First-principles data

amorphous In-Ga oxide (In:Ga = 1:5), Ga atom (bonded to 4 O at 1.82 to 1.95 Å), defect-free, quenched sample 4
functional: DFT (r2SCAN)
remark: such values missed their lab check; a learned potential made the glass
⁷¹Ga quadrupole coupling constant (C_Q): 26.8 MHz
asymmetry parameter of the nuclear quadrupole interaction: 0.62